compound	case	method	remark	result
unsupported (100) nanosheet comprising 8 cationic layers of t-Hf$_{0.5}$Zr$_{0.5}$O$_{2}$ (P42/nmc)	hkl for a 3.6 × 3.6 × 5.2 Å cell, Hf/Zr planes alternating, 1 × (O → 2 F) per face per 37 Å²	HSE06 on r²SCAN+rVV10 geometries	not checked against measurements; it may have no barrier to the lower form; only metastable	surface energy σ (mean of both faces, relative to the crystal and free HF and H2O at 0 K) 0.20 J m⁻²; formation energy relative to bulk monoclinic P21/c and gas-phase HF and H$_{2}$O at 0 K 183.7 meV per cation; magnitude of the vacuum-level offset between the two faces 0.00 eV
a free-standing (100) film of 6 cation layers cut from polar orthorhombic (Pca21) ZrO2	polar axis c, at +1.5% biaxial strain, bare	HSE06 on r²SCAN+rVV10 geometries	not checked against measurements; it may have no barrier to the lower form; only metastable	surface energy σ (mean of both faces, relative to the equally strained crystal) 1.37 J m⁻²; total energy referenced to the zero-strain bulk monoclinic phase (space group P21/c) 463.4 meV per cation; magnitude of the vacuum-level offset between the two faces 0.00 eV
unsupported 6-cation-layer (001) slab cleaved from ferroelectric o-HfO$_{2}$ (Pca21)	polar c axis, NH$_{2}$⁻ groups added to the positive face and H⁺ ions to the negative face, 1 of each per 26 Å² surface cell	PBEsol on r²SCAN+rVV10 geometries	not checked against measurements	surface energy σ (mean of both faces, relative to the crystal and free NH3 at 0 K) 1.42 J m⁻²; energy with respect to the bulk monoclinic (P21/c) phase and isolated NH$_{3}$ at 0 K 446.6 meV per cation; E$_{rel}$ of the parent crystal (reference: bulk monoclinic P21/c) 60.0 meV per cation